Simulation summary

[Sb(H3SiO4)2(OH)(H2O)] in aqueous solution, seesaw, singlet, ligand bound by 2 O, protonated at O ×6; ligand, in any protonation state: silicate / ωB97M-V/SMD//B3LYP-D4 with no outer waters / intrinsic atomic orbital (IAO) charge of the Sb atom 1.67 e / average H3SiO4 ligand charge (IAO) -0.62 e / IAO partial charge of the OH ligand -0.49 e / OH2 ligand group charge from intrinsic atomic orbital analysis 0.05 e / IAO partial charge of the most positively charged hydrogen atom 0.429 e